[DFT-r2SCAN] Au on Ti's site in amorphous TiB2, mean over sites (remark: not checked against measurements; a learned potential made the glass; other atoms move most in some hops; some hops don't start from their lowest state; some hops end in hardly any well; sites were chosen for an easy hop of the host's atom): vacancy-mediated migration barrier into an adjacent Ti vacancy = 0.83 eV
[DFT-r2SCAN] K substituted at the Ti position in non-crystalline Ti₃₈B₂₅N₃₇, averaged over sites (remark: not checked against measurements; a learned potential made the glass; only 1 site gave a value; sites were chosen for an easy hop of the host's atom): vacancy-mediated migration barrier into an adjacent Ti vacancy = 0.20 eV